## chlorinated monoclinic HfO2(-111), with 2.3 terminal Cl and 6.9 bridging Cl per nm², surface Hf atom (bonded to 4 O and 3 Cl; 2.1 Å below the surface's top heavy atom; one of 3 alike)
HSE06 ΔSCF on r2SCAN+rVV10 geometries results
remark: its lab check passed, but had no case like this; its calibration, in a metal, may not carry over; less sure for a transition metal in a compound
core-level Hf 4f7/2 binding energy (from the vacuum level, calibrated to one measured line): 23.28 eV